Computed values

Task: estimate the DFT (LDA) result for a two-dimensional (2D) nanosheet of BiSnSbTe4 (space group R3m) (number of layers: 2).
Answer: valence band maximum below the vacuum level 5.05 eV